Simulation summary

Calculations on Al₆Ca₄Ge₆Li (Im3̄m, #229) with r2SCAN meta-GGA yield a density ρ of 3.72 g cm⁻³, a cohesive energy (E_coh) of 3.52 eV per atom and a density of states at the Fermi energy of 0.455 per eV per atom.
Calculations on AsGeMo (C2/m, #12) with HSE06 hybrid DFT yield a density ρ of 8.13 g cm⁻³ and a formation energy with respect to competing phases of 72 meV/atom.
With vdW-DF-cx, we obtain for Sb3Te4 (R-3m) a density ρ of 6.63 g cm⁻³, a formation energy with respect to competing phases of 46 meV/atom and a density of states at the Fermi energy of 0.50 per eV per atom.
With r2SCAN meta-GGA, we obtain for Mn3Sb (P63/mmc) a density ρ of 7.20 g cm⁻³, a formation energy with respect to competing phases of 101 meV/atom, a cohesive energy (E_coh) of 3.09 eV per atom and a density of states at the Fermi energy of 0.69 per eV per atom.
With rev-vdW-DF2, we obtain for Cl₅KMoO (C2/m, #12) a density ρ of 2.56 g cm⁻³ and a formation energy with respect to competing phases of 16 meV/atom.
Calculations on Fe₃Ge₂Mn₃Te₂ (C2/m, #12) with r2SCAN meta-GGA yield a density ρ of 7.16 g cm⁻³, a formation energy with respect to competing phases of 152 meV/atom, a cohesive energy (E_coh) of 3.76 eV per atom and a density of states at the Fermi energy of 0.42 per eV per atom.
Calculations on S₄SnSr₃ (R3m, #160) with r2SCAN meta-GGA yield a density ρ of 3.85 g cm⁻³, a formation energy with respect to competing phases of 3 meV/atom and a cohesive energy (E_coh) of 4.53 eV per atom.
Calculations on Gd₂GeO₅ (P2₁/c, #14) with r2SCAN meta-GGA yield a density ρ of 7.10 g cm⁻³, a formation energy with respect to competing phases of -5 meV/atom and a cohesive energy (E_coh) of 6.36 eV per atom. Experiment gives it a density of 7.07 g/cm³.
Calculations on Cu₄S₅ (R3m, #160) with r2SCAN+rVV10 yield a density ρ of 4.57 g cm⁻³, a formation energy with respect to competing phases of 32 meV/atom, a cohesive energy (E_coh) of 3.78 eV per atom and a density of states at the Fermi energy of 0.34 per eV per atom.
Calculations on YScO2(O2) (Cm) with r2SCAN+rVV10 yield a density ρ of 4.71 g cm⁻³, a formation energy with respect to competing phases of 65 meV/atom and a cohesive energy (E_coh) of 6.53 eV per atom.
Calculations on MnO₄Zn₃ (P4̄3m, #215) with r2SCAN+U yield a density ρ of 5.36 g cm⁻³ and a formation energy with respect to competing phases of 24 meV/atom.
With r2SCAN+U, we obtain for Na3AgCu4O8 (C2/m) a density ρ of 5.04 g cm⁻³ and a formation energy with respect to competing phases of 22 meV/atom.
Calculations on Li4Ag3Se (Cmcm) with r2SCAN meta-GGA yield a density ρ of 5.29 g cm⁻³, a formation energy with respect to competing phases of 47 meV/atom, a cohesive energy (E_coh) of 2.76 eV per atom and a density of states at the Fermi energy of 0.17 per eV per atom.
With r2SCAN meta-GGA, we obtain for SiZn₄ (I4/m, #87) a density ρ of 6.60 g cm⁻³, a formation energy with respect to competing phases of 184 meV/atom, a cohesive energy (E_coh) of 1.92 eV per atom and a density of states at the Fermi energy of 0.27 per eV per atom.
Calculations on BaKS₃Y (C2/m, #12) with r2SCAN meta-GGA yield a density ρ of 3.55 g cm⁻³, a formation energy with respect to competing phases of 44 meV/atom and a cohesive energy (E_coh) of 4.87 eV per atom.
With r2SCAN meta-GGA, we obtain for La₁₂O₄₂TiV₁₃ (P1, #1) a density ρ of 6.21 g cm⁻³, a formation energy with respect to competing phases of 12 meV/atom and a cohesive energy (E_coh) of 6.67 eV per atom.